DFT results

formula; space group; system; theory; remark; result; observed
K-Pt-Al compound KPt2Al; P63/mmc; -; DFT (r2SCAN); -; "ρ 7.60 g/cm³; signed distance to the hull of all other phases (positive above) 158 meV atom⁻¹; cohesive energy E_c 4.47 eV/atom; density of states at the Fermi level 0.42 per eV per atom"; -
K2Si5S11; P1; gap: HSE06, wavelength: 589, thickness: 500; r²SCAN+rVV10 with independent particles and HSE06's gap, at long wavelengths; -; "index of refraction n(λ → ∞) at the independent-particle level 2.20; Δn(ω→0) in the IPA 0.038"; -
titanium sulfide Ti5S8; C2/m; -; DFT (r2SCAN); -; "ρ 3.49 g/cm³; signed distance to the hull of all other phases (positive above) 1 meV atom⁻¹; cohesive energy E_c 5.23 eV/atom; density of states at the Fermi level 0.47 per eV per atom"; -
rhenium(IV) chloride; P2/c; -; r²SCAN+rVV10; -; magnetic moment 0.0 μ_B/atom; -
Ti-Tc-Cu compound Ti2TcCu; Fm-3m; -; DFT (r2SCAN); -; "ρ 7.36 g/cm³; cohesive energy E_c 5.22 eV/atom; density of states at the Fermi level 0.98 per eV per atom"; -
thallium copper rhenium oxide TlCuRe2O8; P-3m1; -; r²SCAN+rVV10; -; "ρ 6.24 g/cm³; signed distance to the hull of all other phases (positive above) 56 meV atom⁻¹; cohesive energy E_c 5.28 eV/atom"; -
lutetium copper scandium sulfide LuCu2ScS4; P3m1; -; HSEsol; -; mean atomic volume 18 Å3/atom; -
K2Si2O5; Aea2; -; DFT (r2SCAN); -; "ρ 2.41 g/cm³; signed distance to the hull of all other phases (positive above) 26 meV atom⁻¹; cohesive energy E_c 5.51 eV/atom"; K2Si2O5 (phase not stated): density 2.456 g/cm³ (298 K)
potassium dysprosium nickel oxide KDy2NiO5; Immm; -; r²SCAN+U; 4f moments left out; "maximum local magnetic moment 1.19 μ_B; saturation magnetization 0.10 T; magnitude of the spin polarization at the Fermi level 100 %; FM stabilisation energy against the most favourable competing order 27 meV per magnetic atom"; -
Sc2Se2IBr; Pmm2; -; r²SCAN+rVV10; -; "ρ 4.39 g/cm³; signed distance to the hull of all other phases (positive above) 4 meV atom⁻¹; cohesive energy E_c 4.64 eV/atom"; -
sodium hafnium vanadium fluoride NaHf2VF11; C2/m; -; DFT-PBE; -; E_f -3.4 eV/atom; -
lithium manganese arsenate; Cmcm; -; r²SCAN+U; -; mean atomic volume 11 Å3/atom; -
titanium cobalt boride Ti3Co5B2; P4/mbm; no spin; DFT (r2SCAN); -; "ρ 7.18 g/cm³; cohesive energy E_c 5.48 eV/atom; density of states at the Fermi level 0.45 per eV per atom"; -
sulfur(II) bromide; Aea2; -; r²SCAN+D4; -; E_f 0.1 eV/atom; -
sodium tin nitride NaSnN; P63mc; -; r²SCAN+rVV10; -; compression modulus 60 GPa; -
Sr3V2H2O5; Immm; -; r²SCAN linear response, Monte Carlo; -; linear-response Néel temperature T_N 234 K; -